Calculations on Ag_Hf in monoclinic HfO2 (charge -2, spin 1/2, about C1 symmetry, nucleus: O with 3 Hf at 2.13 to 2.19 Å and 1 Ag at 2.23 Å, 2.23 Å from the atom with the most spin) with HSE06 yield a ¹⁷O principal hyperfine coupling constant (smallest in magnitude) of -29.4 MHz, a ¹⁷O A-tensor eigenvalue of intermediate magnitude of -29.5 MHz, a largest-magnitude principal value of the ¹⁷O hyperfine tensor of -87.2 MHz and a core-polarization contribution to the ¹⁷O isotropic hyperfine coupling constant of 15.8 MHz. Calculations on Ga on Al's site next to Si on Al's site in θ-Al2O3 in C2/m (charge 0, spin 1/2, on the Al site with 4 O at a mean 1.77 Å and the Al site with 4 O at a mean 1.77 Å, about C1 symmetry, nucleus: O with 1 Si at 1.66 Å, 1 Al at 1.80 Å and 1 Ga at 1.95 Å, 1.66 Å from the atom with the most spin) with HSE06 (remark: this charge is never the stable one) yield a ¹⁷O principal hyperfine coupling constant (smallest in magnitude) of -190 MHz, a ¹⁷O A-tensor eigenvalue of intermediate magnitude of -190 MHz, a largest-magnitude principal value of the ¹⁷O hyperfine tensor of -252 MHz and a core-polarization contribution to the ¹⁷O isotropic hyperfine coupling constant of 13.4 MHz. Calculations on Cr_Hf in HfZrO4 in Pc, #7 (polar orthorhombic phase, Hf and Zr in alternate (001) planes, charge -1, spin 3/2, about C1 symmetry, nucleus: O with 1 Cr at 1.94 Å and 2 Zr at 2.02 to 2.17 Å, 1.94 Å from the atom with the most spin) with HSE06 yield a ¹⁷O principal hyperfine coupling constant (smallest in magnitude) of -0.05 MHz, a ¹⁷O A-tensor eigenvalue of intermediate magnitude of 0.61 MHz, a largest-magnitude principal value of the ¹⁷O hyperfine tensor of 6.21 MHz and a core-polarization contribution to the ¹⁷O isotropic hyperfine coupling constant of -0.16 MHz. With HSE06, we obtain for Cd_Ge in argutite (GeO2) (charge -1, spin 1/2, about D2h symmetry, nucleus: O with 2 Ge at 1.83 to 1.85 Å and 1 Cd at 2.07 Å, 2.07 Å from the atom with the most spin, mean of 4 alike) a ¹⁷O principal hyperfine coupling constant (smallest in magnitude) of -10.9 MHz, a ¹⁷O A-tensor eigenvalue of intermediate magnitude of -11.5 MHz, a largest-magnitude principal value of the ¹⁷O hyperfine tensor of -104 MHz and a core-polarization contribution to the ¹⁷O isotropic hyperfine coupling constant of 25.8 MHz. Calculations on the (N_O + Nb_Zr) complex in m-ZrO2 (charge -1, spin 1/2, on the O site with 4 Zr at a mean 2.21 Å, about C1 symmetry, nucleus: O with 3 Zr at 2.13 to 2.25 Å and 1 Nb at 2.28 Å, 2.28 Å from the atom with the most spin) with HSE06 yield a ¹⁷O principal hyperfine coupling constant (smallest in magnitude) of 0.94 MHz, a ¹⁷O A-tensor eigenvalue of intermediate magnitude of 2.30 MHz, a largest-magnitude principal value of the ¹⁷O hyperfine tensor of -6.89 MHz and a core-polarization contribution to the ¹⁷O isotropic hyperfine coupling constant of 0.97 MHz.